DFT results

| Compound | Symmetry | Functional | Highest polar longitudinal frequency [cm-1] |
|---|---|---|---|
| trigonal PdMgTeO6 | P-31c | r2SCAN meta-GGA | 714 |